Compound  System  Method  Remark  Ground-state IAO charge of Cl [e]
model structure 2 for the SiO2-on-Si(001) system  added Cl atom (bonded to 1 Si at 2.10 Å; 0.7 Å into the amorphous SiO2 from the interface) at a regular Si-Si bond with added H and Cl (charge 0; 1.0 Å into the Si from the interface) in a stack  HSE06 hybrid DFT  one small model of the interface  -0.27